DFT results

r2SCAN+rVV10 predicts that a ferroelectric o-phase (Pca21) Hf0.5Zr0.5O2 (001) layer between two grounded Mo-terminated MoN (0001) contacts (8 cation planes thick, ordered alloy, NiAs-type MoN strained to fit the film, abrupt single-domain model, polarization counted from cubic fluorite, at the interface that the polarization points toward) (remark: not checked against measurements; the electrode is strained by up to 8.1%) has a distance between the film's outermost cation plane and the first electrode plane of 2.61 Å, a vertical buckling in the electrode's terminating layer at the interface of 0.11 Å, a Bader charge summed over the near half of the electrode, per interface area of -0.40 e/nm², an average net Bader charge of the outermost O in the film of -1.24 e and a largest outward offset of the film's O from its terminal cation layer of 0.48 Å. r2SCAN+rVV10 predicts that the reaction Ru(C6H6)(chd·H)* + H2 → Ru(chd·H)(H2)* + C6H6 (with further changes of bonds) on methylated amorphous SiO2 (a model of SiOCH), with 2.8 Si-CH3 and 1.4 OH per nm², carrying the product of O-H* + Ru(C6H6)(chd) → O-Ru(C6H6)(chd·H)* (1.45 nm² cell) (remark: not checked against measurements; a lower path may exist; one patch of a glass that a learned potential made; the slab may have a lower form) has a surface reaction barrier starting from the adsorbed state of 1.22 eV and an ETS − E(separated reactants) of 1.15 eV. r2SCAN + T-matrix and Boltzmann transport predicts that Sc on Zn's site in ZnInGaO4 (R3m) (ordered model, charge +1, no free-carrier scattering, 1e20 defects/cm³) (remark: this method missed its lab check on dopants that give free carriers; the real, disordered material conducts heat much less well) has an average inverse relaxation time for phonon-defect scattering at 0.5 THz (mass term only) of 0.00050 ns⁻¹, an average inverse relaxation time for phonon-defect scattering at 1 THz (mass term only) of 0.0084 ns⁻¹, an average inverse relaxation time for phonon-defect scattering at 1.5 THz (mass term only) of 0.046 ns⁻¹, an average inverse relaxation time for phonon-defect scattering at 2 THz (mass term only) of 0.18 ns⁻¹, an average inverse relaxation time for phonon-defect scattering at 3 THz (mass term only) of 2.4 ns⁻¹ and an average inverse relaxation time for phonon-defect scattering at 4 THz (mass term only) of 7.6 ns⁻¹. binary-encounter-Bethe (BEB) theory on Hartree-Fock orbitals with an ωB97M-V threshold gives gaseous AlH2(OSiMe3) (name: dihydrido(trimethylsiloxo)aluminium) (remark: not checked against measurements) a peak value of the total electron ionisation cross-section Q_ion of 16.5 Å² and an incident electron energy at maximum ionization cross section of 72 eV. r2SCAN+rVV10 gives the reaction La-O + H2O → La-OH + H-O of one molecule with one La-O bond in La2Si2O7 with an amorphous structure (at one 2.75 Å bond picked for a low transition state, with the attacked La bonded to 8 O, and the leaving O to 1 Si and 2 La at angles of 92° and 98° to the bond, with the molecule beside it, before it reacts) (remark: a learned potential made the glass; other bonds change too) a partial charge of the attacked lanthanum from Bader analysis of 2.21 e, a net Bader charge on the departing O of -1.55 e, a partial charge (Bader) on the molecule's O of -1.34 e and a Bader effective charge of the H atom that undergoes transfer of 0.64 e. r2SCAN ΔSCF on r2SCAN+rVV10 geometries predicts that a Cl atom (in Cl3Si; bonded to Si) of reacted SiCl4 (split into Cl3Si (on O and Zr) and Cl (on Zr)) on pristine (-111) facet of m-ZrO2 (coverage 0.75 per nm²) (remark: its lab check passed, but had no case like this; other products may be lower) has a Cl 2p3/2 core-electron binding energy (CEBE) from the adsorbate-free substrate's vacuum level on a scale anchored to one measured line of 205.66 eV. DFT-HSE06 predicts that antimony replacing tellurium in zinc telluride (remark: not converged with the cell's size; not checked against measurements) has a ZPL of the conduction-band-to-defect transition (initial charge state 0) of 1.86 eV, a Franck-Condon shift dFC for capture of an electron by a center of charge 0 of 0.21 eV, an avg. phonon energy (e⁻ capture at q = 0) of 22 meV, a lower bound on the Huang–Rhys factor S for electron capture in charge state 0 of 9.6, a classical electron capture barrier for charge state 0 of 3.31 eV and a luminescence band maximum for radiative capture of an electron by the defect with charge 0 of 1.66 eV. DFT-PBEsol gives germanium replacing tantalum in tantalum disilicide (#180) (remark: not checked against measurements) a ΔEf relative to the most stable Ge site (Ta-rich limit set by E_f = 0 for a native defect) of 6.26 eV, a ΔEf relative to the most stable Ge site (Si-rich limit set by E_f = 0 for a native defect) of 0.04 eV and a relative formation energy of Ge (most stable site = 0) at chemical potentials midway between the two limits of 3.15 eV. DFT-r2SCAN gives an O atom (bonded to 2 In and 2 Zn; 2.76 Å from the defect) at an O vacancy holding two H (charge 0; as two H on metals; the missing O was bonded to 3 In; nearest metals In at 2.0 Å, In at 2.3 Å, In at 2.8 Å, Zn at 3.5 Å and Zn at 3.6 Å) in amorphous indium-zinc oxide (1:5 In:Zn) (remark: such values missed their lab check; a learned potential made the glass) a C_Q(¹⁷O) of 1.54 MHz and an asymmetry parameter of the nuclear quadrupole interaction of 0.89. RPBE ΔSCF on r2SCAN+rVV10 geometries predicts that a surface W atom (bonded to 10 W, and to O and C of the adsorbate; level with the adsorbate-free surface's top heavy atom; one of 3 alike) beside intact adsorbed tricarbonyl(2,3-dimethylbutadiene)ruthenium on bare W(110) (coverage 0.88 per nm²) (remark: its lab check passed, but had no case like this; at best metastable, as a reacted form is lower) has a W 4f7/2 BE (vs. EF, one-point calibration to experiment) of 31.37 eV and a ΔEB(W 4f7/2) relative to the substrate line of -0.02 eV. r2SCAN+rVV10 predicts that a short-circuited Mo(110)/wurtzite AlN(0001)/Mo(110) capacitor (8 cation planes thick, bcc Mo strained to fit the film, abrupt single-domain model, polarized from bottom to top, with one N moved from the film's outermost layer into the electrode at the bottom interface, one per 42 Å², neutral cell, planes counted from the interface that the polarization points away from) (remark: not checked against measurements) has a ΔE_band relative to EF at cation plane no. 7 (defective − defect-free) of -0.03 eV and a ΔE_band relative to EF at cation plane no. 8 (defective − defect-free) of -0.02 eV. RPBE//rev-vdW-DF2 predicts that pentascandium octachloride (#12) (remark: not checked against measurements; has imaginary modes; open d shells are described poorly without a U) has a ΔEf of -1.7 eV per atom. RPBE//r2SCAN+rVV10 predicts that the ligand transfer F* + TiCl4 → Cl* + TiFCl3, which hands Cl to a top Al atom (originally bonded to 6 F) on six-coordinate site of α-AlF3(01-12) (1.92 nm² cell) (remark: r2SCAN+rVV10 missed its lab check on barriers; a higher saddle may lie on the way; a lower path may exist) has an E(TS) − E(adsorbed state) of 0.92 eV, a transition-state energy vs. reactants at infinite separation of 1.00 eV, a reverse barrier from the adsorbed products of 0.76 eV and a max_(i<j) (Ej − Ei) along the reaction path, including desorption of 1.00 eV. LDA on r2SCAN+rVV10 geometries gives a ferroelectric o-phase (Pca21) Hf0.5Zr0.5O2 (001) layer between two grounded C-terminated TaC (111) contacts (8 cation planes thick, ordered alloy, rock-salt TaC strained to fit the film, single domain, polarization counted from cubic fluorite) (remark: the same calculation in r2SCAN+rVV10 missed its lab check; an electrode reconstructed; an interface reacted; includes any change in the interface's bonding) a ΔΦB for electrons (P away from electrode − P toward electrode) of -0.18 eV. r2SCAN + Boltzmann transport with a constant relaxation time predicts that HfCuGe2 (#129) (r2SCAN structure) (remark: this method missed its lab check on Hall coefficients for a constant mean free path) has an ordinary low-field Hall coefficient RH for B ∥ a at 295 K (negative for electrons) of 4.17 ×10⁻¹⁰ m³/C, a low-field ordinary Hall coeff. (295 K, B ∥ c, n-type negative) of 0.278 ×10⁻¹⁰ m³/C and a 295 K ordinary Hall coeff. (low field, avg. over directions, − for electrons, + for holes) of 2.88 ×10⁻¹⁰ m³/C. rev-vdW-DF2 gives atomic H adsorbed on Al/Ni-terminated NiAl(110) precovered with 0.6 Ni(Cp) per nm² (1.64 nm² cell) a nearest-neighbour H_ads–Ni_surf distance of 1.70 Å and a nearest-neighbour H_ads–Al_surf distance of 1.98 Å. DFT-r2SCAN predicts that an O atom (bonded to 1 In and 2 Zn; to 1 In and 3 Zn without the defect; 2.52 Å from the defect) at an O vacancy holding one H (charge +1; as H on metal; the missing O was bonded to 2 In and 2 Zn; nearest metals In at 1.9 Å, Zn at 2.5 Å, In at 2.6 Å, Zn at 3.0 Å and Zn at 3.4 Å) in In-Ga-Zn oxide (amorphous, 1:1:2 metal atomic ratio) (remark: not checked against measurements; a learned potential made the glass; without the cell's charged background, about 0.2 eV higher per unit of positive charge; with the core hole its sign may differ) has an initial-state O 1s core-level shift (CLS) from the mean O binding energy in the defect-free film of -0.37 eV and a ΔEB(O 1s, initial state) with respect to the same site in the defect-free cell of -0.20 eV. HISS gives an O vacancy near the interface of HfO2/SiO2 on Si(001) (2.7 Å into the amorphous SiO2 from interface 2, the first interface of SiO2 with HfO2, at a site bonded to 2 Si, Fermi level at the VBM of Si, against O2 molecules) (remark: one site in one model; not converged with the cell's size; not checked against measurements) a defect formation energy E_f for q = +2 of 5.45 eV. LC-ωPBE-D3(BJ)/SMD//B3LYP-D4 predicts that Ge–H bond cleavage in the germanium cluster model Ge(GeH3)(OH)2-H by HF2⁻ in aqueous solution (3 further explicit waters, etchant at 1 mol/L, an alternative to the lowest path found, direct path with no adduct) (remark: this method missed its lab check; ωB97M-V's barriers for Ge and SiGe are far above those from measured etch rates) has an overall free-energy barrier ΔG‡ (25 °C, largest climb from the reactants or any earlier minimum) of 125.9 kJ/mol. HSE06-D3(BJ)//r2SCAN+rVV10 predicts that the etch step (*N)3Si(NH2) + HF(g) + HF(g) → (*N)2SiF(NH2) + *NH + HF(g) (HF breaking the Si-N back bond, with a second HF as the proton's relay) on amorphous Si3N4 with 4.3 NH2 and 4.3 NH per nm² (at the Si that starts bonded to N at 1.72, N at 1.75, N at 1.77 and N at 1.77 Å, whose 1.77 Å bond breaks, 1.16 nm² cell) (remark: one patch of a glass that a learned potential made; one site of one small amorphous model; the surface is metastable, as it has a lower form) has a theoretical thin-slab energy gap before the reaction step, taking surface states into account of 4.34 eV, an E_HOMO (slab, before reaction, vs. vacuum) of -5.17 eV and an energy of the lowest unoccupied state of the initial slab, referenced to vacuum of -0.83 eV. ωB97M-V//ωB97X-D3(BJ) predicts that the gas-phase dissociation Ti(OH)3 → Ti(OH)2 + OH (remark: not checked against measurements) has a BDE at 0 K of 5.05 eV. r2SCAN ΔSCF predicts that silicon replacing gallium adjacent to aluminum replacing gallium in monoclinic gallium(III) oxide (charge +1, on the Ga site with 6 O at 1.94 to 2.07 Å and the Ga site with 4 O at 1.84 to 1.87 Å, atom: O with 1 Si at 1.66 Å and 1 Al at 2.00 Å, 1.7 Å from the defect) (remark: such values missed their lab check) has an O 1s binding energy shift with respect to the corresponding site in the pristine bulk of 0.77 eV, a ΔEB(O 1s) relative to the perfect-crystal O site average of 0.87 eV, an initial-state contribution to the O 1s core-level shift relative to the same site in the perfect crystal of 0.32 eV and a final-state contribution to the O 1s core-level shift relative to the same site in the perfect crystal of 0.45 eV. ωB97M-V/SMD//B3LYP-D4 gives the third transition state in the aqueous cleavage of the Si-Si bond of Si(SiH3)F2-SiH3 (a cluster model of silicon) by water (helped by ethylenediamine) (3 further explicit waters, etchant at 1 mol/L, associative path; at this point: Si-Si breaks) a WBI of the Si–Si bond to the leaving group of 0.38, a partial charge on the central Si from IAO population analysis of 1.47 e and a leaving-silicon IAO charge of -0.14 e. PBEsol on r2SCAN geometries gives interstitial O (3.5 Å into the amorphous Al2O3 from the electrode's outer plane; nearest its centre are O at 0.0 Å, Al at 1.7 Å and Al at 1.8 Å) in a stack of Mo(110)/a-Al2O3/Mo(110) (+6.2 O/nm²) (remark: atoms' shifts narrowly missed their lab check; one small model of the interface; the stack has a lower, rebuilt form; includes a wider rearrangement of the stack) an initial-state O 1s BE shift due to the defect for the atom with the lower of 2 distinct values 2.7 Å from its center of -0.56 eV, an initial-state contribution to the defect-induced O 1s binding-energy shift ΔEB of an individual atom 2.7 Å from the defect center (algebraically higher of 2 distinct shifts at that distance) of -0.20 eV, an initial-state Al 2p BE with the defect minus that without it, for one atom 2.8 Å from the defect center of -0.39 eV, an initial-state O 1s BE with the defect minus that without it, for one atom 2.9 Å from the defect center of -0.40 eV, a defect-induced initial-state O 1s binding-energy shift for one atom 3.0 Å from the defect center (3rd highest value among 3 site types at that distance) of -0.28 eV and an initial-state O 1s binding-energy shift caused by the defect (mean over 2 atoms 3.0 Å from the defect's centre, the 2nd highest in value of 3 sorts there) of -0.17 eV. HSE06-D3(BJ)//r2SCAN+rVV10 gives the etch step *OH + *OH → *O + H2O(g) (H2O forming from OH and a neighbouring OH; once the site has reacted with 2 HCl) on unpassivated MgO(100) surface (1.41 nm² cell) (remark: not checked against measurements; a higher saddle may lie on the way; the initial surface may have a lower form; the saddle covers only a later part of the step; the saddle covers only part of the step) a reverse barrier from the adsorbed products of 0.34 eV. ωB97M-V/SMD//B3LYP-D4 predicts that the aqueous oxidation of the Si-Si bond of Si(OSiH3)(SiH3)(OH)-SiH3 (a cluster model of silicon with oxygen) by HO2⁻ (3 further explicit waters, etchant at 1 mol/L, multistep oxidation) (remark: this method missed its lab check) has a relative Gibbs energy of the pre-reactive complex (25 °C, separated reactants as zero) of -16.4 kJ/mol, a G(TS1) − G(separated reactants) for Si–O formation at 25 °C of 11.5 kJ/mol, a ΔG(INT) vs. separated reactants (adduct, 25 °C) of -10.9 kJ/mol, a relative Gibbs energy of TS2 at 25 °C (forming Si-O, breaking Si-Si and O-O, transferring H, separated reactants = 0) of 12.9 kJ/mol and a ΔGPC relative to isolated reactants (T = 25 °C) of -565.8 kJ/mol. one-shot HSE06 on r2SCAN+rVV10 orbitals and geometries gives a freestanding (011)-oriented HfO2 thin film 8 cation layers thick, cut from the ferroelectric orthorhombic Pca2_1 phase (polar axis c, 1×2 cell, with 1 × (F⁻ added on the positive face and O replaced by F on the negative face) per 74 Å² cell) (remark: not checked against measurements; the k-mesh can miss a band edge) an electron affinity of the P+ face measured from the bulk EC of 1.77 eV and a depth of the bulk conduction band minimum below the vacuum level of the negative polar face of 2.15 eV. DFT-HSE06 predicts that the tellurium–vacancy pair in silicon (charge -1, spin 1/2, about Cs symmetry, nucleus: Si with 3 Si at 2.35 to 2.36 Å and 1 Te at 2.62 Å, 4.52 Å from the atom with the most spin, mean of 2 alike) has a site spin magnetisation (Voronoi-cell integration) of 0.022 electrons, a spin-up minus spin-down s occupation in the atom's PAW sphere of 0.001 electrons and a p-projected spin magnetization within the atom's PAW sphere of 0.010 electrons. LDA on r2SCAN+rVV10 geometries predicts that a freestanding (111)-oriented Hf0.5Zr0.5O2 thin film 5 cation layers thick, cut from the ferroelectric orthorhombic Pca2_1 phase (polar axis c, Hf and Zr in alternate planes, with 6 H2O taken up on each face per 45 Å² cell) (remark: not checked against measurements) has a polymorph energy of the bulk from which the slab was cut, measured from the monoclinic (P21/c) bulk of 43.3 meV per cation. LC-ωPBE-D3(BJ)/SMD//B3LYP-D4 with no outer waters predicts that the aqueous conversion of [In(H2PO4)2(H2O)4]⁺ (octahedral, singlet, ligand bound by 2 phosphoryl O, protonated at phosphoryl O ×4) to [In(H2PO4)2(H2O)3]⁺ (octahedral, singlet, ligand bound by 3 phosphoryl O, protonated at phosphoryl O ×4) (balanced by liquid water; ligand, in any protonation state: phosphate) (remark: not checked against measurements) has a Gibbs energy change under standard-state conditions at 25 °C of 11.2 kJ/mol. transition-state theory on rev-vdW-DF2//r2SCAN+rVV10 predicts that the reaction O-H* + HfCl4 → O-HfCl3* + HCl at a full inhibitor layer of 3-hexyne (bound by hexyne + H* → C6H11*; 2.7 per nm²) on non-crystalline TiO2 with 4.1 surface OH groups per square nanometer (1.46 nm² cell, gas at 10 Pa) (remark: not checked against measurements; a higher saddle may lie on the way; an unconfirmed saddle; one patch of a glass that a learned potential made; the rate leaves out the wait in a deeper state, so may be far too fast; the separated products may be too high; with estimated vibrations) has a log10 of the site-normalized net reaction rate in s⁻¹ at 150 °C, with competing channels neglected of 1.4, a log10 of the site-normalized net reaction rate in s⁻¹ at 250 °C, with competing channels neglected of 3.8 and a log10 of the site-normalized net reaction rate in s⁻¹ at 350 °C, with competing channels neglected of 4.0. transition-state theory on ωB97M-V//PBE0-D3(BJ) predicts that the gas-phase reaction ZnMe(NEt2) → ZnHMe + EtN=CHMe (remark: not checked against measurements) has a log10 of the first-order rate coefficient at the high-pressure limit, in s⁻¹, at 200 °C of -5.7, a log10 of the first-order rate coefficient at the high-pressure limit, in s⁻¹, at 300 °C of -2.3 and a log10 of the first-order rate coefficient at the high-pressure limit, in s⁻¹, at 400 °C of 0.1.